First-principles data

compound  case  method  remark  static dielectric tensor component ε11 = ε22 at constant strain (3 ∥ c)  clamped static relative permittivity along the c axis
Si-doped wurtzite Zn₀.₆₇Mg₀.₃₃O with Si on 2.08% of cation sites and charge-compensating vacancies on 2.08% of cation sites  unstressed, disorder represented by a single Zn₃₀Mg₁₆SiO₄₈ quasirandom cell  LDA  not checked against measurements  7.93  8.88
sodium- and boron-codoped wurtzite ZnO, with 8.33% and 8.33% of cation sites occupied, respectively  unstressed, disorder represented by a single Zn₄₀Na₄B₄O₄₈ quasirandom cell  HSE  not checked against measurements  8.64  11.10
calcium- and germanium-codoped wurtzite GaN, with 4.17% and 4.17% of cation sites occupied, respectively  unstressed, disorder represented by a single Ga₄₄Ca₂Ge₂N₄₈ quasirandom cell  r²SCAN  not checked against measurements  9.82  10.83